DFT results

- amorphous-phase InGaZnO₄, O atom (bonded to 1 In, 1 Ga and 2 Zn; to 1 In, 1 Ga and 1 Zn without the defect; 3.15 Å from the defect) at interstitial H (charge -1; as a hydroxyl; nearest metals Zn at 2.2 Å, Ga at 2.4 Å, Ga at 2.6 Å, In at 2.7 Å and Ga at 3.1 Å): r2SCAN meta-GGA (remark: such values missed their lab check; a learned potential made the glass; the structure isn't a minimum in HSE06; metals trap two of the electrons, and in HSE06 such forms are almost never as stable as charge +1; includes a lasting rearrangement of the glass; the sign means little, as η is near 1) quadrupole coupling C_Q of ¹⁷O -2.73 MHz, field-gradient asymmetry η 0.91
- cubic cobalt monoaluminide (Pm-3m, No. 221), free-standing 0.4 nm thick (110) film, number of atomic layers N = 2: RPBE on rescaled PBEsol geometries (remark: functionals differ widely on its moments) largest atomic magnetic moment 0.72 μB, lowest atomic magnetic moment (negative if opposed to the largest) -0.02 μB, net sum of the atomic magnetic moments (per 4-atom cell) 1.40 μB
- surface reaction between MoF₅* and BH₂* giving MoF₄* and BH₂F* on molybdenum (110): rev-vdW-DF2 (remark: this method missed its lab check; the saddle is only one stage's, and another may be higher; DFT didn't follow the whole path) activation barrier from the separately adsorbed reactants 0.79 eV
- gas-phase reaction [ZrMe4]2 → 2 ZrMe4: PBE0-D3(BJ) (remark: not checked against measurements) dissociation enthalpy at 298 K 41.2 kJ/mol, reaction entropy at 298 K and 1 bar 196 J/(mol K)
- freestanding (001)-oriented Hf₀.₅Zr₀.₅O₂ thin film 6 cation layers thick, cut from the ferroelectric orthorhombic Pca2_1 phase, polar axis c, Hf and Zr in alternate planes, 1×2 cell, with 2 × (OH⁻ added on the positive face and H⁺ added on the negative face), doped with 1 Ge for Hf per 53 Å² cell, dopants in the outermost cation layer at the polarization's negative face: PBEsol on r²SCAN+rVV10 geometries (remark: not checked against measurements; includes a lasting rearrangement of the host; sensitive to the arrangement of H) change on doping in the vacuum-level step (polarization's positive face minus polarization's negative face) -1.25 eV
- bare Cu(111), reaction phenol → OPh* + H* (by O-H scission), 0.88 nm² cell: r²SCAN+rVV10 Bader charge of the reacting O atom at the transition state -1.14 e, Bader charge of the reacting H atom at the transition state 0.09 e
- bare α-Al₂O₃ (0001) substrate, N atom (bonded to 2 H and N) of intact adsorbed N2H4, adsorbate coverage of 0.73 per nm²: r²SCAN ΔSCF on r²SCAN+rVV10 geometries core-level N 1s binding energy (from the vacuum level of the adsorbate-free surface, calibrated to one measured line) 405.86 eV
- the reaction SiHCl* → SiCl* + H* on Ni(111): rev-vdW-DF2 (remark: the saddle is mainly another motion than the bond's breaking) Si-H distance in the transition state (breaking bond) 1.52 Å, magnitude of the transition state's imaginary frequency (rigid slab) 67 cm-1, net Bader charge on the adsorbate in the transition state 0.32 e, zero-point correction to the forward barrier -0.02 eV
- gaseous ZnH(SiH3)⁻, doublet, anion of: hydrido(silyl)zinc: ωB97X-D3(BJ) zero-point energy 0.754 eV, lowest harmonic wavenumber 87 cm-1, highest harmonic wavenumber 2109 cm-1
- a-Si₃N₄ surface at coverages of 4.3 nm⁻² for NH₂ and 4.3 nm⁻² for NH, C atom (bonded to 2 H, N and C) of intact adsorbed BuNH2, adsorbate coverage of 0.86 per nm²: r²SCAN ΔSCF on r²SCAN+rVV10 geometries (remark: not checked against measurements; one small patch, and a learned potential made the glass; the surface is metastable, as it has a lower form; a bond of the surface opens) core-level C 1s binding-energy shift (relative to C bonded to 2 H, N and C in gaseous BuNH2) -0.24 eV, initial-state part of the C 1s shift (relative to C bonded to 2 H, N and C in gaseous BuNH2) 1.03 eV, final-state (screening) part of the C 1s shift (relative to C bonded to 2 H, N and C in gaseous BuNH2) -1.27 eV
- gas-phase reaction MoO2I2 → MoOI2 + O: a collision-limit estimate on CCSD(T)//PBE0-D3(BJ) (remark: not checked against measurements) log10 of an upper bound on the high-pressure rate constant in s⁻¹ (200 °C) -46.4, log10 of an upper bound on the high-pressure rate constant in s⁻¹ (300 °C) -35.2, log10 of an upper bound on the high-pressure rate constant in s⁻¹ (400 °C) -27.3
- amorphous GeS2, reaction Ge-S + H2O → Ge-OH + H-S of one molecule with one Ge-S bond, at one 2.26 Å bond picked as typical, with the attacked Ge bonded to 4 S, and the leaving S to 2 Ge at an angle of 82° to the bond, in the product: r²SCAN+rVV10 (remark: a learned potential made the glass) Bader charge of the attacked Ge 1.65 e, Bader charge of the leaving S -0.40 e, Bader charge of the molecule's O -1.26 e, Bader charge of the transferred H 0.10 e
- alpha-AlF₃ (01-12) slab with one surplus AlF₃ formula unit on the surface, reaction Al(NMe2)* + F* + HNMe2(g) → Al(NMe2)2* + HF(g) at the added Al atom (originally bonded to 5 F), 1.92 nm² supercell: r²SCAN+rVV10 (remark: not checked against measurements) reaction energy of the ligand's uptake 0.85 eV
- polar orthorhombic (Pca21) Hf₀.₅Zr₀.₅O₂ with Ce on 6.25% of the cation sites, no applied stress, one SQS realization with cell contents Hf₁₅Zr₁₅Ce₂O₆₄: r²SCAN+rVV10 mean Bader charge of Ce 2.41 e, mean Bader charge of Hf 2.73 e, mean Bader charge of Zr 2.69 e, mean Bader charge of O -1.35 e
- reaction Co(EtCp)2(g) + SiHCl3(g) → CoSi(s) + 2 cyclo[C(CHCH3)CHCHCHCH](g) + 3 HCl(g): rev-vdW-DF2 (remark: this method missed its lab check, putting depositions too far uphill) electronic reaction energy 3.04 eV, reaction free energy with each gas at 1 bar (200 °C) 0.64 eV, reaction free energy with each gas at 1 bar (300 °C) 0.20 eV, reaction free energy with each gas at 1 bar (400 °C) -0.24 eV
- hexagonal LaNiZn (P-62m, No. 189), cell and coordinates from the r²SCAN meta-GGA: r²SCAN + Boltzmann transport with a constant relaxation time (remark: this method missed its lab check on Hall coefficients for a constant mean free path) ordinary weak-field Hall coefficient at 295 K (negative if electron-like) (field along a) -2.22 ×10⁻¹⁰ m³/C, ordinary weak-field Hall coefficient at 295 K (negative if electron-like) (field along c) 2.15 ×10⁻¹⁰ m³/C, ordinary weak-field Hall coefficient at 295 K (negative if electron-like) (averaged over directions) -0.763 ×10⁻¹⁰ m³/C
- aqueous conversion of [Ta(O2)(OH)4(H2O)]⁻ (distorted pentagonal bipyramidal, singlet, ligand bound by 2 O) to [TaO(O2)(OH)2(H2O)]⁻ (octahedral, singlet, ligand bound by 2 O), balanced by liquid water; ligand, in any protonation state: peroxide: LC-ωPBE-D3(BJ)/SMD//B3LYP-D4 with no outer waters (remark: not checked against measurements) standard Gibbs energy change at 25 °C 9.8 kJ/mol
- m-hafnium(IV) oxide, Mn substitutional on Hf, charge +2, spin 5/2, about C1 symmetry, nucleus: O with 3 Hf at 2.14 to 2.20 Å, 2.92 Å from the atom with the most spin: HSE06 hybrid DFT isotropic ¹⁷O hyperfine coupling a -9.92 MHz, axial ¹⁷O hyperfine coupling b (A∥ = a + 2b) -24.0 MHz, quadrupole coupling eQVzz/h of ¹⁷O -12.6 MHz, field-gradient asymmetry η 0.03, net spin on the atom (in its Voronoi cell) 0.767 electrons, net s spin on the atom (in its PAW sphere) 0.012 electrons
- gaseous WCl5(SH), name: pentachloro(sulfanyl)tungsten: ωB97M-V//ωB97X-D3(BJ) S 3p share of the orbital emptied by vertical ionization 67 %, Cl 3p share of the orbital emptied by vertical ionization 26 %, W 5d share of the orbital emptied by vertical ionization 6 %, root-mean-square radius of the orbital emptied by vertical ionization 2.0 Å
- P21/c monoclinic phase of HfO₂ with Ba dopants at 3.12% of cation sites and charge-neutralizing O vacancies at 1.56% of sites, in-plane lattice fixed to the polar phase's (001) plane at 0% biaxial strain, most stable orientation of this phase, one Hf₃₁BaO₆₃ special quasirandom structure: HSE06 on r²SCAN+rVV10 geometries (remark: not checked against measurements) energy relative to the polar Pca21 film -42.2 meV per formula unit
- amorphous In-Ga-Zn oxide (In:Ga:Zn = 4:1:1), In atom (bonded to 6 O; 3.65 Å from the defect) at an O vacancy holding one H (charge -1; as H on metal; the missing O was bonded to 2 In and 2 Ga; nearest metals Ga at 1.8 Å, Ga at 2.2 Å, In at 2.3 Å, In at 2.3 Å and Ga at 3.4 Å): r2SCAN meta-GGA (remark: such values missed their lab check, which had only other elements; a learned potential made the glass; the structure isn't a minimum in HSE06; it may ionize in a larger cell; metals trap two of the electrons, and in HSE06 such forms are almost never as stable as charge +1; the sign means little, as η is near 1) quadrupole coupling C_Q of ¹¹⁵In 198 MHz, field-gradient asymmetry η 0.97
- B2 rhodium aluminide: RPBE (remark: not checked against measurements) Fermi surface area summed over both spins 17.9 Å⁻², mean Fermi velocity 8.10 ×10⁵ m/s, density of states at the Fermi level 0.254 states/(eV atom)
- loss of O⁻ from RuOF₃ on gas-phase electron attachment to leave neutral RuF₃: CCSD(T)//ωB97X-D3(BJ) (remark: not checked against measurements; some of this molecule's thresholds have a large triples correction) thermochemical threshold energy at 0 K 2.65 eV
- H-terminated Si(100)-(2×1), one H per surface dimer atom, reaction Hf(MeCp)2Me(OMe) → Hf(MeCp)2(OMe)* + Me* (opening one of the surface's Si-Si bonds; Hf(MeCp)2Me(OMe) = methoxo(methyl)bis(methylcyclopentadienyl)hafnium), at a gas pressure of 10 Pa, in a 1.18 nm² simulation cell: transition-state theory on r²SCAN+rVV10 (remark: this method missed its lab check on sticking probabilities; from a constrained structure, not a true saddle; with estimated vibrations) log10 of the prefactor of the reaction from the adsorbed state in s⁻¹ (250 °C) 13.2, log10 of the rate constant of the reaction from the adsorbed state in s⁻¹ (250 °C) -0.4
- In-site-doped InGaZnO₄ (R3m, Sc/(Sc + In) = 6.25 at.%, N_Sc = 7.7×10²⁰ cm⁻³), crystal with separate Ga and Zn layers, periodically repeated neutral dopants, lattice parameters fixed at the undoped r2SCAN values: r2SCAN meta-GGA (remark: not checked against measurements) mean linear lattice strain if the cell were freed -0.053 %, lattice strain along c if the cell were freed -0.048 %, lattice strain perpendicular to c if the cell were freed -0.056 %, linear lattice strain per dopant density -0.70 Å³, theoretical change in the band gap from the dopants' lattice strain alone 0.006 eV
- gas-phase dissociative electron attachment e⁻ + SiH2(OSiMe3) → SiH(OSiMe3) + H⁻: ωB97M-V//ωB97X-D3(BJ) (remark: not checked against measurements) thermochemical threshold energy at 0 K 1.52 eV
- gas-phase dissociative electron attachment e⁻ + Se(SiMe3)2 → Se(SiMe3) + SiMe3⁻: r²SCAN-D4//ωB97X-D3(BJ) (remark: not checked against measurements) thermochemical threshold energy at 0 K 2.72 eV
- dissociative electron attachment to gas-phase SiH₃(OAc) producing SiH₃⁻ and OAc: CCSD(T)//ωB97X-D3(BJ) (remark: not checked against measurements) thermochemical threshold energy at 0 K 3.54 eV
- gas-phase reaction HN(CH3)2 + Si(OH)3(Si(OH)3) → SiH(OH)3 + Si(OH)3(N(CH3)2), second reactant: a molecular model of an oxygen vacancy, which is an Si-Si bond; surface modeled: silica: transition-state theory with Eckart tunneling on r²SCAN-D4//ωB97X-D3(BJ) (remark: not checked against measurements) log10 of the rate constant in cm³ molecule⁻¹ s⁻¹ (100 °C, high-pressure limit) -24.3, log10 of the rate constant in cm³ molecule⁻¹ s⁻¹ (200 °C, high-pressure limit) -22.5, log10 of the rate constant in cm³ molecule⁻¹ s⁻¹ (300 °C, high-pressure limit) -21.4, log10 of the rate constant in cm³ molecule⁻¹ s⁻¹ (400 °C, high-pressure limit) -20.5
- monoclinic HfO2(010) between TiN(001) electrodes, Ti atom (bonded to 5 N at 1.99 to 2.14 Å and 1 F at 2.16 Å; bonded to the added F; in the electrode's outer plane) at interstitial F (2.0 Å into the monoclinic HfO2(010) from the electrode's outer plane) in a stack: r²SCAN ΔSCF (remark: atoms' shifts narrowly missed their lab check; one small model of the interface; the stack has a lower, rebuilt form; includes a wider rearrangement of the stack; atoms move off their sites) core-level Ti 2p3/2 binding energy (from the Fermi level, calibrated to one measured line) 455.11 eV, core-level Ti 2p binding-energy shift (relative to the mean line inside the electrode without the defect) 0.02 eV
- In-Ga-Zn oxide (amorphous, 1:2:1 metal atomic ratio), O atom (bonded to 1 Ga and 3 Zn; 3.64 Å from the defect) at an O vacancy holding two H (charge +2; as one H on metal and a hydroxyl; the missing O was bonded to 1 In, 2 Ga and 1 Zn; nearest metals Zn at 1.8 Å, In at 2.0 Å, Ga at 2.4 Å, Ga at 2.8 Å and Ga at 3.2 Å): LAK on r²SCAN geometries (remark: such values missed their lab check; a learned potential made the glass; includes a lasting rearrangement of the glass; the sign means little, as η is near 1) quadrupole coupling C_Q of ¹⁷O -1.65 MHz
- reaction Ta(N(CH3)2)3N* → Ta(N(CH3)2)2N* + N(CH3)2* on N-terminated ε-TaN(10-11): optB88-vdW//rev-vdW-DF2 (remark: this method puts whole depositions too far uphill) reaction energy (each species adsorbed separately) -1.05 eV